First-principles data

| formula | symmetry | case | method | remark | result |
|---|---|---|---|---|---|
| diffusion of the interstitial H along the coincidence interface of Si-terminated CoSi2(111) with Si-terminated 3C-SiC(111) | - | matched at 9:13 surface cells, rotated by 13.9°, SiC strained by 1.5% and 1.5% | r²SCAN | this method missed its lab check; an idealized interface | migration energy along [-101] 1.29 eV; migration energy along [1-21] 1.29 eV; excess migration barrier over bulk for the easiest direction 1.09 eV; migration barrier in the easiest direction minus the bulk's, plus the segregation energy -0.05 eV |
| W surface vacancy on C11b WSi2(110) with Si/W termination | - | unreconstructed | GGA-PBEsol | the same calculation in r2SCAN missed its lab check on pure metals' adatoms; this ideal face wouldn't be stable in equilibrium | migration energy along [-110] 2.10 eV |
| niobium trialuminide (NbAl3) | I4/mmm | vacancy-mediated migration of Ga, on the Al sublattice, in a pair with one Al vacancy | optB86b-vdW on r2SCAN geometries | not checked against measurements; activation energies built on it missed their lab check | migration energy in the (001) plane 0.91 eV; upper bound on the migration barrier for three-dimensional diffusion 1.11 eV; peak energy of the highest impurity–vacancy exchange step, measured from the most strongly bound impurity–vacancy pair 0.76 eV |
| diffusion of the interstitial O along the coincidence interface of tetragonal WSi2(110) with Ti-terminated TiN(111) | - | domain-matched at 4:9 surface unit cells, 0.2° twist, TiN carrying strains of 1.2% and 0.4% | r²SCAN | this method missed its lab check; an idealized interface | migration energy along [-111] 1.77 eV; migration barrier in the plane, perpendicular to [-111] 1.77 eV; excess migration barrier over bulk for the easiest direction 0.82 eV; migration barrier in the easiest direction minus the bulk's, plus the segregation energy -3.21 eV |
| diffusion of the pair of substitutional Mo and a vacancy on Si sites along the Σ11 (113)[1-10] symmetric tilt grain boundary in fluorite NiSi2 | - | - | RPBE | not checked against measurements | migration energy along [1-10] 1.72 eV; migration energy along [33-2] 2.12 eV |
| rhodium monosilicide (RhSi) | Pnma | Si vacancy diffusion, diffusion of a constituent element, unit-cell axis lengths b < a < c | r²SCAN | not checked against measurements; a lower path may be missing; activation energies built on it missed their lab check | migration energy along [010] 1.21 eV; upper bound on the migration barrier for three-dimensional diffusion 1.66 eV |
| TiTaN2 | I41/amd | Be interstitial migration, ordered phase of the alloy | PBEsol on r2SCAN geometries | not checked against measurements | migration energy along [100] 1.70 eV; E_m (3D) 1.84 eV; solution energy at the highest saddle point, relative to bulk Be 5.68 eV |
| Ru2Al3 | I4/mmm | vacancy-mediated migration of Zn, on the Al sublattice, in a pair with one Al vacancy | PBEsol on r2SCAN geometries | not checked against measurements; an upper bound; activation energies built on it missed their lab check | migration energy in the (001) plane 0.81 eV; upper bound on the migration barrier for three-dimensional diffusion 3.08 eV; peak energy of the highest impurity–vacancy exchange step, measured from the most strongly bound impurity–vacancy pair 0.44 eV |
| diffusion of the pair of substitutional Mn and a vacancy on Al sites in bulk CsCl-type IrAl | - | - | GGA-PBEsol | not checked against measurements | migration energy 3.12 eV |
| rutile GeO2 | P42/mnm | S migration by the interstitial mechanism, path: the lowest for long-range travel along one line, charge +2 | GGA-PBEsol | not checked against measurements | migration barrier 2.07 eV |
| V2AlC | P63/mmc | Cr migration by the vacancy mechanism, on Al's site, paired with a vacancy of Al | RPBE on r2SCAN geometries | not checked against measurements; activation energies built on it missed their lab check | migration energy in the (001) plane 0.95 eV; peak energy of the highest impurity–vacancy exchange step, measured from the most strongly bound impurity–vacancy pair 0.95 eV |
| vanadium(III) nitride (VN) | P-6m2 | Mg interstitial migration | PBEsol on r2SCAN geometries | not checked against measurements | migration energy along [001] 1.58 eV; E_m (3D) 1.71 eV; solution energy at the highest saddle point, relative to bulk Mg 12.02 eV |
| TiSi2 | Cmcm | Rh migration by the interstitial mechanism, axes a < c < b | RPBE on r2SCAN geometries | not checked against measurements | migration energy in the (010) plane 2.94 eV; upper bound on the migration barrier for three-dimensional diffusion 4.12 eV; solution energy at the highest saddle point, relative to bulk Rh 3.24 eV |
| nickel monoaluminide (NiAl) | Pm-3m | vacancy-mediated migration of K, on the Al sublattice, in a pair with one Al vacancy | PBEsol on r2SCAN geometries | not checked against measurements; activation energies built on it missed their lab check | E_m (3D) 2.52 eV; peak energy of the highest impurity–vacancy exchange step, measured from the most strongly bound impurity–vacancy pair 2.52 eV |
| RuAl | Pm-3m | Y migration by the vacancy mechanism, on Ru's site, paired with a vacancy of Ru | RPBE on r2SCAN geometries | not checked against measurements; an upper bound; activation energies built on it missed their lab check | E_m (3D) 2.00 eV; peak energy of the highest impurity–vacancy exchange step, measured from the most strongly bound impurity–vacancy pair 1.08 eV |
| zirconium(IV) carbide (ZrC) | Fm-3m | Mn interstitial migration | r²SCAN | not checked against measurements | E_m (3D) 1.34 eV; solution energy at the highest saddle point, relative to bulk Mn 6.97 eV |
| MoC | P-6m2 | Ca migration by the vacancy mechanism, on Mo's site, paired with a vacancy of Mo | optB86b-vdW on r2SCAN geometries | not checked against measurements; activation energies built on it missed their lab check | migration energy in the (001) plane 3.95 eV; upper bound on the migration barrier for three-dimensional diffusion 4.05 eV; peak energy of the highest impurity–vacancy exchange step, measured from the most strongly bound impurity–vacancy pair 1.25 eV |
| tantalum(III) nitride (TaN) | P-62m | vacancy-mediated migration of Be, on the Ta sublattice, in a pair with one Ta vacancy | r²SCAN | not checked against measurements; activation energies built on it missed their lab check | migration energy along [001] 4.74 eV; upper bound on the migration barrier for three-dimensional diffusion 4.76 eV; peak energy of the highest impurity–vacancy exchange step, measured from the most strongly bound impurity–vacancy pair 2.67 eV |
| moly disilicide (MoSi2) | I4/mmm | In interstitial migration | optB86b-vdW on r2SCAN geometries | not checked against measurements; a lower, disordered structure isn't counted | migration energy in the (001) plane 1.84 eV; upper bound on the migration barrier for three-dimensional diffusion 3.38 eV |
| titanium diboride (TiB2) | P6/mmm | Ta interstitial migration | optB86b-vdW on r2SCAN geometries | not checked against measurements | migration energy in the (001) plane 3.61 eV; upper bound on the migration barrier for three-dimensional diffusion 4.27 eV |
| rhodium aluminide (RhAl) | Pm-3m | vacancy-mediated migration of Pd, on the Rh sublattice, in a pair with one Rh vacancy | RPBE on r2SCAN geometries | not checked against measurements; an upper bound; activation energies built on it missed their lab check | E_m (3D) 3.15 eV; peak energy of the highest impurity–vacancy exchange step, measured from the most strongly bound impurity–vacancy pair 2.46 eV |
| NbC | Fm-3m | V migration by the interstitial mechanism | RPBE on r2SCAN geometries | not checked against measurements; the ideal crystal is unstable in this method | E_m (3D) 1.01 eV; solution energy at the highest saddle point, relative to bulk V 7.19 eV |
| niobium(III) nitride (NbN) | P-6m2 | vacancy-mediated migration of Ag, on the Nb sublattice, in a pair with one Nb vacancy | optB86b-vdW on r2SCAN geometries | not checked against measurements; activation energies built on it missed their lab check | migration energy in the (001) plane 2.54 eV; upper bound on the migration barrier for three-dimensional diffusion 3.68 eV; peak energy of the highest impurity–vacancy exchange step, measured from the most strongly bound impurity–vacancy pair 1.46 eV |
| diffusion of the pair of substitutional W and a vacancy on Ni sites along the (011) twin boundary in MnP-type NiSi | - | - | GGA-PBEsol | not checked against measurements | migration energy along [100] 2.39 eV; migration energy along [01-1] 2.39 eV; excess migration barrier over bulk for the easiest direction 0.36 eV; migration barrier in the easiest direction minus the bulk's, plus the segregation energy -0.16 eV |